First-principles data

Formula  Symmetry  System  Method  Result
LaFeF6(001)  Fm-3m, No. 225  film 8.5 angstroms in thickness  PBEsol  max. atomic spin moment m_s 3.888 μ_B
TaNb2C3(100)  P4/nmm, No. 129  film 9.4 angstroms in thickness  optB88-vdW  vacuum work function 4.2 eV